formula & system & theory & remark & result \\
\hline
amorphous Si3N4 with 4.3 NH2 and 4.3 NH per nm² & etch step (*N)2(*NH)SiF + HCl(g) → (*N)2SiClF···*NH2 (HCl adding across the Si-N back bond (to *NH)), at the Si that starts bonded to F at 1.61, N at 1.70, N at 1.78 and N at 1.82 Å, 1.16 nm² cell & rev-vdW-DF2//r2SCAN+rVV10 & not checked against measurements; a proton is already shared or passed in the adsorbed state; one patch of a glass that a learned potential made; one site of one small amorphous model; the surface is metastable, as it has a lower form & E_ads of the reactant (negative if bound) -1.09 eV \\
a-SiO₂ with a surface fluorine concentration of 4.1 at./nm² & etch step (*O)SiF3 + HF(g) → *OH + SiF4(g) (HF breaking the last Si-O back bond; once the site has reacted with 2 HF), scission of the 1.60 Å bond at the Si with starting bonds Si-F 1.56, 1.57, 1.57 Å and Si-O 1.60 Å, in-plane cell area 1.45 nm² & HSE06-D3(BJ)//r2SCAN+rVV10 with a CCSD(T) cluster correction & not checked against measurements; one patch of a glass that a learned potential made; one site of one small amorphous model; the surface is metastable, as it has a lower form & E_ads of the reactant (negative if bound) -0.34 eV; ΔE_rxn with reactants and products at infinite separation 0.02 eV; final-state energy relative to the separated reactants (products still adsorbed) -0.32 eV; E_des of the gaseous product 0.34 eV \\
H-terminated Ge(111) (one H per surface Ge atom) & etch step (*Ge)GeCl3 + H2O(g) → *GeH + GeCl3(OH)(g) (H2O breaking the last Ge-Ge back bond), periodic slab with a lateral area of 1.25 nm² & HSE06-D3(BJ)//r2SCAN+rVV10 with a ωB97M-V cluster correction & not checked against measurements & E_ads of the reactant (negative if bound) -0.23 eV; ΔE_rxn with reactants and products at infinite separation 0.84 eV; final-state energy relative to the separated reactants (products still adsorbed) 0.43 eV; E_des of the gaseous product 0.41 eV \\
2×2 adatom structure of clean Si(111) & reaction GeH3C4H9(g) → GeH2C4H9* + H* (dissociative adsorption; GeH2C4H9 goes to the Si adatom and H to the Si rest atom) at an adatom and the nearest rest atom (bare Si and bare Si), 1.54 nm² slab cell & RPBE//r2SCAN+rVV10 & not checked against measurements & reactant adsorption energy (negative if bound) 0.26 eV; overall reaction energy, from the separated reactants to the product -1.36 eV \\